1. La2InAsN2 (space group P63mc): HSE06 hybrid DFT volume 22.5 Å³/atom
2. zinc zirconate (ZnZrO3) (space group R-3): r2SCAN meta-GGA volume 11.7 Å³/atom
3. Li3Se4V (space group I-42m): r2SCAN meta-GGA volume 23.9 Å³/atom
4. Ca7Mg2Sb2Te6 (space group R-3m): r2SCAN+rVV10 volume 31.4 Å³/atom